First-principles data

At the rev-vdW-DF2//r2SCAN+rVV10 level, the reaction Y(NMe2)* + F* + Ga(NMe2)3(g) → Y(NMe2)2* + GaF(NMe2)2(g) at a top Y atom (originally bonded to 8 F) on YF3(010) facet (1.66 nm² surface cell) (remark: not checked against measurements; a state may be metastable) shows a ΔE of ligand uptake of 0.82 eV. According to rev-vdW-DF2//r2SCAN+rVV10, the reaction Mg(NH3)* + NH3(g) → Mg(NH3)2* at a top Mg atom (originally bonded to 5 F) on MgF2(110) facet (1.58 nm² surface cell) (remark: not checked against measurements; a state may be metastable) has a ΔE of ligand uptake of -0.08 eV.